Calculated properties

MgCd3S3Te [Cm], Sb substituting for Te (next to 3 Cd and 1 Mg), 1 in 4 by r2SCAN -> unit-cell parameter a 28.07 angstrom, b-axis length 4.173 angstrom, unit-cell parameter c 7.380 angstrom, average bond length at the dopant site (4 nearest neighbors) 2.754 angstrom, atomic volume change ΔΩ/Ω0 -0.333 %